Computed values

Compound	Functional	Result
AlB2-type YSi2(11-20) on a GeSe(100) substrate	r²SCAN+rVV10	shortest distance across 2.74 Å; interface dipole -0.37 eV
P-6m2 TaN(11-20) on R-3c AlF3(01-12)	r²SCAN+rVV10	shortest distance across 2.12 Å; interface dipole -1.48 eV
TmTl(100) on a MgAl2O4(100) substrate	r²SCAN+rVV10	shortest distance across 2.15 Å
CoSi2(111) on a NaNO3(0001) substrate	r²SCAN+rVV10	shortest distance across 1.59 Å; interface dipole 0.66 eV
LiPb(11-20) on a La2Zr2O7(110) substrate	r²SCAN+rVV10	shortest distance across 1.81 Å; interface dipole 1.05 eV
rhombohedral LaAlO3(01-12) on a SrZnF4(001) substrate	r²SCAN+rVV10	shortest distance across 1.82 Å
Fm-3m NbN(100) on P-4m2 InGaP2(112) [zincblende (110)]	r²SCAN+rVV10	shortest distance across 2.57 Å; interface dipole -1.85 eV
WN(0001) on a BaSnF6(11-20) substrate	r²SCAN+rVV10	shortest distance across 2.17 Å; interface dipole 1.28 eV
TiW(110) [bcc (110)] on a cubic ZnS(110) substrate	r²SCAN+rVV10	shortest distance across 2.41 Å; interface dipole 0.46 eV
P4/mmm TiAl(001) on P-1 HfZrO4(101) [baddeleyite (-101)]	r²SCAN+rVV10	shortest distance across 2.02 Å; interface dipole 1.91 eV
Ru(0001) on a tetragonal GeO2(100) substrate	r²SCAN+rVV10	shortest distance across 2.05 Å; interface dipole -1.08 eV
Nb4O5(100) on a CdTe(110) substrate	r²SCAN+rVV10	shortest distance across 2.82 Å; interface dipole 0.31 eV
P21/c Ca3WO6(001) on Cmc21 SrBi2Ta2O9(100)	r²SCAN+rVV10	shortest distance across 2.11 Å; interface dipole -2.92 eV
V(100) on a Cu2HgSiTe4(001) substrate	r²SCAN+rVV10	shortest distance across 2.66 Å; interface dipole -1.18 eV
Mo3B2(100) on a Ba3P4(110) substrate	r²SCAN+rVV10	shortest distance across 2.34 Å; interface dipole 1.43 eV
LiPb(10-11) on a SiO2(001) [P4_12_12] substrate	r²SCAN+rVV10	shortest distance across 1.78 Å; interface dipole -2.19 eV
NdGa2(10-12) on a ZnRh2O4(100) substrate	r²SCAN+rVV10	shortest distance across 2.00 Å; interface dipole -2.33 eV
In2S3(001) on a rhombohedral LaAlO3(01-12) substrate	r²SCAN+rVV10	shortest distance across 2.04 Å
Nb4AlC3(0001) on a cubic BN(110) substrate	r²SCAN+rVV10	shortest distance across 2.14 Å; interface dipole -0.56 eV
YZn(111) on a Mg2NF(100) substrate	r²SCAN+rVV10	shortest distance across 2.09 Å; interface dipole 1.72 eV
Ru5Si3(010) on an YOF(0001) substrate	r²SCAN+rVV10	shortest distance across 2.30 Å; interface dipole 0.62 eV
Au(100) on a SrBi2O4(100) substrate	r²SCAN+rVV10	shortest distance across 2.64 Å; interface dipole 1.44 eV
Pnnm CuSe2(101) on Pnnm PtO2(110)	r²SCAN+rVV10	shortest distance across 1.85 Å; interface dipole -1.98 eV
TiAl3(112) on a Zn2PN3(100) substrate	r²SCAN+rVV10	shortest distance across 2.01 Å; interface dipole 0.68 eV